Within RPBE ΔSCF on r2SCAN+rVV10 geometries, a surface Cu atom (bonded to H and 8 Cu, and to Si of the adsorbate; 0.1 Å above the adsorbate-free surface's top heavy atom) beside reacted SiHCl3 (split into Cl2HSi (on Cu) and Cl (on Cu)) on adsorbate-free Cu (100) facet (coverage 0.99 × 10¹⁴ cm⁻²) (remark: its lab check passed, but had no case like this; other products may be lower) is found to have a core-level Cu 2p3/2 binding energy (from the Fermi level, calibrated to one measured line) of 933.05 eV and a core-level Cu 2p3/2 binding-energy shift (relative to the substrate's own line) of 0.23 eV.